Rb₂NaCeBr₆ (Fm3̄m)
functional: r²SCAN+rVV10
remark: the magnetic order is undecided
magnetization M: 0.1 Bohr magnetons per atom

Mg₂CdTe₃ (P3m1)
functional: G₀W₀@r²SCAN (with r²SCAN's spin-orbit coupling added)
calculated minimum direct band gap (G0W0+SOC): 2.61 eV
calculated E_g,dir − E_g (G0W0+SOC): 0.00 eV

ordered InAs₀.₇₅P₀.₂₅ (P4̄3m), zinc interstitial
functional: a hydrogen-like model (on r²SCAN+rVV10's band mass)
remark: a hydrogen-like estimate
donor energy level below the bottom of the conduction band: 0.00 eV
distance of the deepest charge transition level from the closer band edge: 0.02 eV

CaAgBi (P6₃mc)
functional: DFT-r2SCAN
enthalpy of formation: -0.7 eV/atom